{"formula": "amorphous InGaZnO4 (cooled at 3 K/ps)", "case": "O atom (bonded to 2 Ga and 2 Zn; 3.50 Å from the defect) at interstitial H (charge -1; as H on metal; nearest metals Zn at 1.6 Å, Zn at 1.8 Å, Ga at 3.0 Å, Zn at 3.4 Å and Zn at 3.4 Å)", "xc": "r2SCAN", "remark": "not checked against measurements; a learned potential made the glass; usually not the lowest form at this charge; includes a lasting rearrangement of the glass; without the cell's charged background, about 0.2 eV higher per unit of positive charge; with the core hole its sign may differ", "O 1s binding energy shift in the initial-state approximation, relative to the O mean in the pristine film [eV]": 0.77, "O 1s BE shift (initial state only, same atom, defective minus pristine) [eV]": 0.15}